| crystal | symmetry | functional | result |
|---|---|---|---|
| Ti4MoIr5 | P4/mmm | r2SCAN | imaginary part of the interband dielectric function at 0.5 eV 41; imaginary part of the interband dielectric function at 0.75 eV 21; imaginary part of the interband dielectric function at 1 eV 15; imaginary part of the interband dielectric function at 1.25 eV 15; imaginary part of the interband dielectric function at 1.5 eV 17; imaginary part of the interband dielectric function at 2 eV 33 |
| BaSrPd2Tl4 | Amm2 | r2SCAN | imaginary part of the interband dielectric function at 3 eV 12; imaginary part of the interband dielectric function at 5 eV 3.8 |
| Ti5Re4Ga | P4/mmm | r2SCAN | imaginary part of the interband dielectric function at 3 eV 20; imaginary part of the interband dielectric function at 5 eV 15 |
| Hf4NiCuP2 | Pm | r2SCAN | imaginary part of the interband dielectric function at 0.5 eV 48; imaginary part of the interband dielectric function at 0.75 eV 39; imaginary part of the interband dielectric function at 1 eV 28; imaginary part of the interband dielectric function at 1.25 eV 20; imaginary part of the interband dielectric function at 1.5 eV 16; imaginary part of the interband dielectric function at 2 eV 13 |
| La3Ni2Rh2As4 | P-3m1 | r2SCAN | imaginary part of the interband dielectric function at 3 eV 10; imaginary part of the interband dielectric function at 5 eV 7.9 |
| Fe5Ni | P4/mmm | r2SCAN | imaginary part of the interband dielectric function at 3 eV 14; imaginary part of the interband dielectric function at 5 eV 5.8 |
| Hf2CuSb3 | P-4m2 | r2SCAN | imaginary part of the interband dielectric function at 3 eV 12; imaginary part of the interband dielectric function at 5 eV 14 |
| Mg5PdPb | P4/mmm | r2SCAN | imaginary part of the interband dielectric function at 3 eV 11; imaginary part of the interband dielectric function at 5 eV 3.0 |
| Ca5YTe6 | C2/m | r2SCAN+rVV10 | imaginary part of the interband dielectric function at 0.5 eV 0.40; imaginary part of the interband dielectric function at 0.75 eV 0.12; imaginary part of the interband dielectric function at 1 eV 0.04; imaginary part of the interband dielectric function at 1.25 eV 0.18; imaginary part of the interband dielectric function at 1.5 eV 0.28; imaginary part of the interband dielectric function at 2 eV 0.26 |
| CaBe2Ge2-type PrNi2As2 | - | r2SCAN | imaginary part of the interband dielectric function at 3 eV 11; imaginary part of the interband dielectric function at 5 eV 8.0 |
| Sr2InGa3 | Cm | r2SCAN | imaginary part of the interband dielectric function at 3 eV 18; imaginary part of the interband dielectric function at 5 eV 4.0 |
| ZrNiP2 | P4/nmm | r2SCAN | imaginary part of the interband dielectric function at 0.5 eV 60; imaginary part of the interband dielectric function at 0.75 eV 53; imaginary part of the interband dielectric function at 1 eV 49; imaginary part of the interband dielectric function at 1.25 eV 34; imaginary part of the interband dielectric function at 1.5 eV 29; imaginary part of the interband dielectric function at 2 eV 21 |